First-principles data

compound, method, result
CH2CHCH2 adsorbed on Mo(110), rev-vdW-DF2, "shortest interfacial C–Mo bond, adsorbate C to surface Mo 2.17 angstrom; shortest interfacial H–Mo bond, adsorbate H to surface Mo 2.08 angstrom; longest C-H bond length in the adsorbate 1.15 angstrom; longest intra-adsorbate C-C bond length 1.47 angstrom"
"surface-bound CH₃CHC on (001)-oriented, Mo/N-terminated beta-phase Mo₂N", rev-vdW-DF2, "shortest interfacial C–Mo bond, adsorbate C to surface Mo 2.19 angstrom; longest intra-adsorbate C-C bond length 1.51 angstrom; adsorbate C–H bond length 1.10 angstrom"